crystal & symmetry & functional & result \\
\hline
ScRu4ZnGa2 & P4/mmm & r²SCAN & average Bader charge of Sc 1.51 e; average Bader charge of Ru -0.61 e; average Bader charge of Zn 0.30 e; average Bader charge of Ga 0.32 e \\
Y6Sb2AsSe3 & C2/m & r2SCAN+rVV10 & shear modulus of elasticity 47.2 GPa; elastic modulus (E) 117 GPa; Poisson's ratio 0.24; crystal density 5.84 g/cm3; inverse volume compressibility 75.9 GPa; universal anisotropic index 1.0 \\
BaAu2SiSe4 & I222 & r2SCAN+rVV10 & compression modulus 35 GPa \\
BaSrCu2O4 & Amm2 & r²SCAN & second-order elastic constant C11 194 GPa; second-order elastic constant C12 44.1 GPa; second-order elastic constant C13 83.4 GPa; second-order elastic constant C22 107 GPa; second-order elastic constant C23 65.0 GPa; second-order elastic constant C33 213 GPa \\
Ni3Pt2 & P-1 & r²SCAN & d ln μ/d ln V of the magnetic moment μ 0.70; inverse volume compressibility 219 GPa \\
Sr2Ag4InGe3 & P-4m2 & r²SCAN & (ρλ)_max (worst transport axis) 22.7 ×10⁻¹⁶ Ω m² \\
CoCrO4·H2O & C2/c & r2SCAN+U shifted to the HSE06 gap & long-wavelength refractive index 2.13; high-frequency dielectric constant 4.55; real part of the complex refractive index at 589 nm 2.29; Δn(λ → ∞) 0.193; Δn at 589 nm 0.238; Abbe number (ν_d) 7.9 \\
SrTiNbIr2 & I-4m2 & r²SCAN & interband ε_2 at 0.5 eV 57; interband ε_2 at 0.75 eV 40; interband ε_2 at 1 eV 20; interband ε_2 at 1.25 eV 14; interband ε_2 at 1.5 eV 16; interband ε_2 at 2 eV 15 \\